When BaSrHfZrO6 [Pmmm, no. 47] is calculated with PBE+D3(BJ) (remark: doubtful: the cell and its end members may not have kept one structure), the energy relative to the composition-weighted average of Ba2HfZrO6 and Sr2HfZrO6 in their P4/mmm forms is 1.038 meV atom⁻¹.